Simulation summary

When the reaction La-O + CH3OH → La-OCH3 + H-O of one molecule with one La-O bond in LaAlO₃ glass (attack at La in 6-fold O coordination, breaking a typical 2.68 Å bond to O, which has 1 Al and 3 La nearest neighbors and bond angles of 92°, 100° and 141° with that bond) is calculated with PBE0-D3(BJ) on r2SCAN+rVV10 geometries (remark: the same calculation in r2SCAN+rVV10 missed its lab check on reaction energies; a learned potential made the glass; other bonds change too; the search is unsure in glasses with a metal; the attacked bond doesn't fully break), the product-state energy with the free molecule plus empty glass as the zero of energy (negative = more stable) is 1.46 eV.
We ran r2SCAN ΔSCF on r2SCAN+rVV10 geometries on a C atom (bonded to O and S) of intact adsorbed COS on clean Ru(0001) surface (surface concentration Γ = 0.99 nm⁻²) (remark: its lab check passed, but had no case like this; at best metastable, as a reacted form is lower) and found that its binding energy of the C 1s photoemission line (zero at the Fermi level, calibrated using one measured line) is 286.86 eV.
When the second intermediate in the aqueous cleavage of the Si-H bond of Si(OSiH3)2(SiH3)-H (a cluster model of silicon's native oxide) by OH⁻ with N(CH3)4⁺ (3 further explicit waters, etchant at 1 mol/L, its parts already together, associative path; at this point: with the bond broken and a new group on the center) is calculated with ωB97M-V/SMD//B3LYP-D4, the partial charge on the central Si from IAO population analysis is 1.53 e and the intrinsic atomic orbital (IAO) charge of the departing hydrogen is -0.50 e.
We ran r2SCAN on Ga-site Mo in β-Ga₂O₃ (space group C2/m, monoclinic) (Ga site in a shell of 6 O, mean radius 2.00 Å, charge states +3 and +2 with net moments of 0 μB and 1 μB respectively, the +3 state being metastable) (remark: the host also self-traps holes; such barriers missed their lab check, and real ones can be far lower) and found that its classical barrier for hole capture at charge state +2 (configuration-coordinate diagram) is 0.05 eV and its hole capture barrier from Marcus theory (initial charge state +2) is 0.05 eV.